Simulation summary

crystal, case, method, remark, initial-state O 1s binding-energy shift (relative to its element's mean in the defect-free film) [eV], initial-state O 1s binding-energy shift (relative to the same atom without the defect) [eV]
amorphous InGaZnO4 generated with a cooling rate of 3 K/ps, "O atom (bonded to 3 In and 1 Ga; 3.86 Å from the defect) at an O vacancy (charge 0; the missing O was bonded to 2 In, 1 Ga and 1 Zn; nearest metals Zn at 1.5 Å, In at 1.9 Å, Ga at 2.1 Å, In at 3.0 Å and Ga at 3.6 Å)", r²SCAN, not checked against measurements; a learned potential made the glass; includes a lasting rearrangement of the glass; with the core hole its sign may differ, -0.01, -0.06